Calculated properties

YMnFe [Imma] | r2SCAN | net magnetic moment 0.0 μB per atom
Ta2VSiC [Cmcm] | r2SCAN | net magnetic moment 0.0 μB per atom